| Formula | Space group | Case | Theory | Remark | Result |
|---|---|---|---|---|---|
| baddeleyite (zirconia) | - | magnesium-on-zirconium substitution adjacent to a silicon-on-zirconium substitution, charge -1, spin 1/2, about C1 symmetry, nucleus: O with 3 Zr at 2.09 to 2.17 Å, 2.71 Å from the atom with the most spin | r²SCAN on HSE06 geometries | this charge is never the stable one; in a test radical the isotropic part was over 25% off the all-electron value | ¹⁷O isotropic hyperfine coupling constant -10.0 MHz; electron–nuclear dipolar coupling constant T for ¹⁷O (A∥ = A_iso + 2T) -8.04 MHz |
| monoclinic HfO2 | P21/c | Sn on Hf's site next to interstitial Cu, charge 0, spin 1/2, about C1 symmetry, nucleus: O with 2 Hf at 2.02 to 2.12 Å and 1 Sn at 2.17 Å, 2.17 Å from the atom with the most spin | r²SCAN on HSE06 geometries | this charge is never the stable one; in a test radical the isotropic part was over 25% off the all-electron value | ¹⁷O isotropic hyperfine coupling constant -89.6 MHz; electron–nuclear dipolar coupling constant T for ¹⁷O (A∥ = A_iso + 2T) -12.6 MHz |
| theta-Al2O3 | C2/m | Ga on Al's site next to a vacancy of Al, charge -2, spin 1/2, on the Al site with 4 O at a mean 1.77 Å and the Al site with 4 O at a mean 1.77 Å, about C1 symmetry, nucleus: O with 4 Al at 1.80 to 2.07 Å, 2.62 Å from the atom with the most spin | HSE06 | - | ¹⁷O isotropic hyperfine coupling constant -6.61 MHz; electron–nuclear dipolar coupling constant T for ¹⁷O (A∥ = A_iso + 2T) -5.70 MHz; ¹⁷O nuclear quadrupole coupling e²Qq/h -0.95 MHz; η_EFG 0.76; integrated spin magnetization in the atom's Voronoi volume 0.030 electrons; PAW-sphere s spin population of the atom 0.001 electrons |